## aqueous conversion of [Bi(NH3)4(H2O)4]³⁺ (dodecahedral, singlet) to [Bi(NH3)4(H2O)2]³⁺ (octahedral, singlet), balanced by liquid water
ωB97M-V/SMD//B3LYP-D4 with 12 explicit outer waters and a learned potential's vibrations results
remark: not checked against measurements; unsure by about 10 kJ/mol
ΔG°(25 °C): 16.0 kJ/mol

## aqueous conversion of [Pb(C6H4N3)(H2O)5]⁺ (roughly pentagonal pyramidal, singlet, ligand bound by 1 ring N) to [Pb(C6H4N3)(H2O)4]⁺ (square pyramidal, singlet, ligand bound by 1 ring N), balanced by liquid water; ligand, in any protonation state: benzotriazole
ωB97M-V/SMD//B3LYP-D4 with no outer waters results
remark: not checked against measurements
ΔG°(25 °C): -9.6 kJ/mol

## [SnF2(OH)3(H2O)]⁻(aq) → [SnF2(OH)3]⁻(aq) step (octahedral → TBP, both in the singlet state), balanced by liquid water
r2SCAN-D4/SMD//B3LYP-D4 with no outer waters results
remark: not checked against measurements
ΔG°(25 °C): 4.6 kJ/mol

## change from [ZrF(OH)3(H2O)2] (distorted octahedron, spin multiplicity 1) to [ZrF(OH)3(H2O)] (trigonal bipyramid, spin multiplicity 1) in aqueous medium, balanced by liquid water
r2SCAN-D4/SMD//B3LYP-D4 with no outer waters results
remark: not checked against measurements
ΔG°(25 °C): 16.3 kJ/mol

## aqueous conversion of [Si(C4H4O6)(OH)3]⁻ (trigonal bipyramidal, singlet, ligand bound by 1 alcohol O and 1 carboxyl O, protonated at alcohol O and carboxyl O) to [Si(C4H3O6)(OH)2]⁻ (tetrahedral, singlet, ligand bound by 1 alcohol O and 1 carboxyl O, protonated at alcohol O), balanced by liquid water; ligand, in any protonation state: L-tartrate
ωB97M-V/SMD//B3LYP-D4 with no outer waters results
remark: not checked against measurements
ΔG°(25 °C): 17.9 kJ/mol

## change from [RuOF3(OH)(H2O)] (distorted octahedron, spin multiplicity 1) to [RuOF3(OH)] (trigonal bipyramid, spin multiplicity 1) in aqueous medium, balanced by liquid water
PBE0-D3(BJ)/SMD//B3LYP-D4 with no outer waters results
remark: not checked against measurements
ΔG°(25 °C): -10.1 kJ/mol

## aqueous conversion of [Cu(C3H6NO2)(H2O)] (T-shaped, singlet, ligand bound by 1 amine N and 1 carboxyl O) to [Cu(C3H6NO2)(H2O)2] (T-shaped, singlet, ligand bound by 1 amine N), balanced by liquid water; ligand, in any protonation state: β-alaninate
r2SCAN-D4/SMD//B3LYP-D4 with no outer waters results
remark: not checked against measurements
ΔG°(25 °C): 10.1 kJ/mol

## aqueous conversion of [Pb(H2PO4)(H2O)4]⁺ (roughly square pyramidal, singlet, ligand bound by 1 phosphoryl O, protonated at phosphoryl O ×2) to [Pb(H2PO4)(H2O)3]⁺ (seesaw, singlet, ligand bound by 1 phosphoryl O, protonated at phosphoryl O ×2), balanced by liquid water; ligand, in any protonation state: phosphate
ωB97M-V/SMD//B3LYP-D4 with no outer waters results
remark: not checked against measurements
ΔG°(25 °C): -5.3 kJ/mol

## aqueous conversion of [TiOCl3(H2O)2]⁻ (distorted octahedral, singlet) to [TiOCl3(H2O)]⁻ (square pyramidal, singlet), balanced by liquid water
ωB97M-V/SMD//B3LYP-D4 with no outer waters results
remark: not checked against measurements
ΔG°(25 °C): -2.1 kJ/mol

## change from [NbO(OH)3(H2O)2] (distorted octahedron, spin multiplicity 1) to [NbO(OH)3(H2O)] (trigonal bipyramid, spin multiplicity 1) in aqueous medium, balanced by liquid water
ωB97M-V/SMD//B3LYP-D4 with no outer waters results
remark: not checked against measurements
ΔG°(25 °C): -0.7 kJ/mol

## aqueous conversion of [Ru(C6H5O7)(OH)(H2O)2]⁻ (octahedral, doublet, ligand bound by 1 alcohol O and 2 carboxyl O, protonated at carboxyl O) to [Ru(C6H4O7)(H2O)3]⁻ (octahedral, doublet, ligand bound by 1 alcohol O and 2 carboxyl O), balanced by liquid water; ligand, in any protonation state: citrate
PBE0-D3(BJ)/SMD//B3LYP-D4 with no outer waters results
remark: not checked against measurements
ΔG°(25 °C): 18.8 kJ/mol

## the aqueous conversion of [Mn(OH)2(H2O)3] (distorted trigonal bipyramidal, sextet) to [Mn(OH)2(H2O)2] (tetrahedral, sextet), balanced by liquid water
LC-ωPBE-D3(BJ)/SMD//B3LYP-D4 with no outer waters results
remark: not checked against measurements
ΔG°(25 °C): -3.1 kJ/mol

## the aqueous conversion of [Sb(C2H4NO2)(OH)2(H2O)] (roughly square pyramidal, singlet, ligand bound by 1 amine N and 1 carboxyl O) to [Sb(C2H5NO2)(OH)3] (seesaw, singlet, ligand bound by 1 carboxyl O, protonated at amine N), balanced by liquid water; ligand, in any protonation state: glycinate
ωB97M-V/SMD//B3LYP-D4 with no outer waters results
remark: not checked against measurements
ΔG°(25 °C): -5.7 kJ/mol

## the aqueous conversion of H2P2O7²⁻ (singlet, protonated at phosphoryl O ×2) to H2P2O7²⁻ (singlet, closed by a hydrogen bond from an acidic OH to another of its oxygens, protonated at phosphoryl O ×2), ligand, in any protonation state: pyrophosphate
LC-ωPBE-D3(BJ)/SMD//B3LYP-D4 with no outer waters results
remark: not checked against measurements
ΔG°(25 °C): -12.5 kJ/mol

## aqueous conversion of [Ge(C4H4O6)(OH)2(H2O)] (trigonal bipyramidal, singlet, ligand bound by 1 alcohol O and 1 carboxyl O, protonated at alcohol O and carboxyl O) to [Ge(C4H5O6)(OH)3] (tetrahedral, singlet, ligand bound by 1 alcohol O, protonated at alcohol O and carboxyl O ×2), balanced by liquid water; ligand, in any protonation state: L-tartrate
ωB97M-V/SMD//B3LYP-D4 with no outer waters results
remark: not checked against measurements
ΔG°(25 °C): 12.0 kJ/mol

## the aqueous conversion of [Mg(NH3)(OH)(H2O)4]⁺ (octahedral, singlet) to [Mg(NH3)(OH)(H2O)2]⁺ (tetrahedral, singlet), balanced by liquid water
LC-ωPBE-D3(BJ)/SMD//B3LYP-D4 with no outer waters results
remark: not checked against measurements
ΔG°(25 °C): 11.5 kJ/mol

## the aqueous conversion of [B(O2)(OH)3]²⁻ (tetrahedral, singlet, ligand bound by 1 O) to [BO(O2)(OH)]²⁻ (trigonal planar, singlet, ligand bound by 1 O), balanced by liquid water; ligand, in any protonation state: peroxide
ωB97M-V/SMD//B3LYP-D4 with no outer waters results
remark: not checked against measurements
ΔG°(25 °C): -0.3 kJ/mol

## aqueous conversion of [RuF(OH)5]²⁻ (octahedral, triplet) to [RuF(OH)5]²⁻ (octahedral, singlet)
PBE0-D3(BJ)/SMD//B3LYP-D4 with no outer waters results
remark: not checked against measurements; a species may have a lower form
ΔG°(25 °C): 75.2 kJ/mol

## aqueous conversion of [MoO2(C6H5O)(OH)(H2O)2] (octahedral, singlet, ligand bound by 1 phenolic O) to [MoO2(C6H5O)(OH)(H2O)] (trigonal bipyramidal, singlet, ligand bound by 1 phenolic O), balanced by liquid water; ligand, in any protonation state: phenolate
ωB97M-V/SMD//B3LYP-D4 with 12 explicit outer waters and a learned potential's vibrations results
remark: not checked against measurements; unsure by about 10 kJ/mol
ΔG°(25 °C): 19.0 kJ/mol

## the aqueous conversion of [La(H2PO4)(H2O)8]²⁺ (tricapped trigonal prismatic, singlet, ligand bound by 1 phosphoryl O, protonated at phosphoryl O ×2) to [La(H2PO4)(H2O)8]²⁺ (tricapped trigonal prismatic, singlet, ligand bound by 1 phosphoryl OH, protonated at coordinated phosphoryl O and phosphoryl O), ligand, in any protonation state: phosphate
LC-ωPBE-D3(BJ)/SMD//B3LYP-D4 with no outer waters results
remark: not checked against measurements
ΔG°(25 °C): 14.0 kJ/mol

## aqueous conversion of [Mn(OH)(H2O)5]⁺ (octahedral, sextet) to [Mn(OH)(H2O)3]⁺ (tetrahedral, sextet), balanced by liquid water
PBE0-D3(BJ)/SMD//B3LYP-D4 with no outer waters results
remark: not checked against measurements
ΔG°(25 °C): 13.4 kJ/mol

## aqueous conversion of [WO3(C2H4NO2)(OH)]²⁻ (distorted octahedral, singlet, ligand bound by 1 amine N and 1 carboxyl O) to [WO3(C2H4NO2)(OH)]²⁻ (trigonal bipyramidal, singlet, ligand bound by 1 amine N), ligand, in any protonation state: glycinate
r2SCAN-D4/SMD//B3LYP-D4 with no outer waters results
remark: not checked against measurements
ΔG°(25 °C): 4.6 kJ/mol

## the aqueous conversion of [VOF2(OH)(H2O)2] (distorted octahedral, singlet) to [VOF2(OH)] (tetrahedral, singlet), balanced by liquid water
r2SCAN-D4/SMD//B3LYP-D4 with no outer waters results
remark: not checked against measurements
ΔG°(25 °C): 5.3 kJ/mol

## aqueous conversion of [In(C6H4O2)(H2O)4]⁺ (octahedral, singlet, ligand bound by 2 phenolic O) to [In(C6H5O2)(OH)(H2O)4]⁺ (octahedral, singlet, ligand bound by 1 phenolic O, protonated at phenolic O), balanced by liquid water; ligand, in any protonation state: catecholate
PBE0-D3(BJ)/SMD//B3LYP-D4 with no outer waters results
remark: not checked against measurements
ΔG°(25 °C): 22.6 kJ/mol